First-principles data

cobalt trifluoride (C222_1), transition: Néel | r2SCAN+U fit to orders, mean field | MFA antiferromagnetic transition temperature T_N by energy-mapping analysis 435 K